Calculated properties

Compound; Space group; Case; Functional; Result
Sc6PtBi2; #157; neutral Bi vacancy, supercell size: 27 atoms; PBEsol; density of states within about 0.4 eV of the Fermi level 1.276 states/eV per atom
RbF2; #139; O incorporated on the F sublattice, sublattice concentration 1/16; r2SCAN; density of states within about 0.4 eV of the Fermi level 0.991 states/eV per atom
TaPtSi; P21/m; -; r2SCAN; "density of states within about 0.4 eV of the Fermi level 0.301 states/eV per atom; shear modulus (Hill average) 89.94 GPa; Young's modulus (Hill average) 235.8 GPa; Poisson's ratio (Hill average) 0.311; longitudinal speed of sound in a polycrystal 4.753 km/s; transverse speed of sound in a polycrystal 2.490 km/s"
CaPtPdGa2; I-4m2; Ge substituting for Ga, 1 in 10; BEEF-vdW; density of states within about 0.4 eV of the Fermi level 0.476 states/eV per atom
HfCo4Ga3; P4/mmm; -; r2SCAN; density of states within about 0.4 eV of the Fermi level 0.619 states/eV per atom
ScTiCu4GaAl; #123; Pb incorporated on the Al sublattice, sublattice concentration 1/4; AM05; density of states within about 0.4 eV of the Fermi level 0.334 states/eV per atom
Ti3IrRh2; #123; -; HSE06; density of states within about 0.4 eV of the Fermi level 0.712 states/eV per atom
Ti3Nb3Ir2; #155; -; HISS; density of states within about 0.4 eV of the Fermi level 0.573 states/eV per atom
Ni3Au5; #65; -; r2SCAN; "density of states within about 0.4 eV of the Fermi level 0.904 states/eV per atom; spin polarisation near the Fermi level -62.23 %; largest spin moment on one atom 0.754 μB"
Ag3In; #12; Pb incorporated on the In sublattice, sublattice concentration 1/8; PBEsol; density of states within about 0.4 eV of the Fermi level 0.304 states/eV per atom
Ca2Pd3GaGe4; #115; Li incorporated on the Ga sublattice, sublattice concentration 1/4; HSE06; density of states within about 0.4 eV of the Fermi level 0.335 states/eV per atom
Sr4NiPt11Ga16; #107; -; GAM; density of states within about 0.4 eV of the Fermi level 0.409 states/eV per atom